First-principles data

- unpassivated monoclinic HfO$_{2}$($\bar{1}$11) surface, reaction CCTBA → CO* + C11H10Co2O5* (dissociative adsorption), 1.31 nm² slab cell: r2SCAN+rVV10 (remark: this method missed its lab check on barriers; a higher saddle may lie on the way; a lower path may exist; a more strongly bound state lies off this path) activation barrier from the adsorbed state 2.35 eV, ΔE‡_overall, largest rise from any state to a subsequent one 2.35 eV
- Si(110) whose top-layer Si atoms each carry one H, etch step (*Si)(*SiH)2SiBr + Br(g) → (*SiH)2SiBr2 + *Si• (Br• breaking the Si-Si back bond), lateral cell area of 1.25 nm²: RPBE//r2SCAN+rVV10 (remark: r2SCAN+rVV10 missed its lab check on barriers; a barrierless path may exist; a lower path may exist; semilocal DFT tends to lower or remove radicals' barriers; the etchant has already bound at the start; the saddle may be that of another motion) E$_{a}$ from an intermediate 0.31 eV
- otherwise hydrogen-covered (0001) face of 4H-SiC with bilayer steps, reaction H(g) + SiH2Cl* → SiH2* + HCl(g) (abstraction by a radical) at a surface C atom at a step's edge, adjacent C-H group, surface supercell of 2.62 nm²: RPBE//r2SCAN+rVV10 (remark: r2SCAN+rVV10 missed its lab check on barriers) activation barrier from the adsorbed state 0.33 eV, apparent activation energy (TS relative to the separated reactants) 0.36 eV, E$_{b}$,rev referenced to the adsorbed products 0.63 eV, max(E$_{j}$ − E$_{i}$) over all states i and later states j of the reaction path, including the desorbed state 0.36 eV
- β-Si$_{3}$N$_{4}$(0001) with NH$_{2}$ and NH coverages of 6.0 and 6.0 nm⁻², etch step (*N)2(*NH)SiF + HF(g) + H2O(g) → (*N)2SiF2···*NH2 + H2O(g) (HF adding across the Si-N back bond (to *NH), with H2O as the proton's relay; biaxially strained by +4%), periodic slab with a lateral area of 1.62 nm²: r2SCAN+rVV10 (remark: this method missed its lab check on barriers; the saddle covers only part of the step) energy barrier from the adsorbed reactants to the transition state 1.33 eV, max(E$_{later}$ − E$_{earlier}$) over all pairs of states on the reaction pathway, desorption included 1.37 eV